Simulation summary

Within DFT (r2SCAN), the Σ99 (557)[1-10] symmetric tilt grain boundary in fcc Ir (remark: a lower structure may exist) is found to have a shortest Ir-Ir contact of 2.57 Å.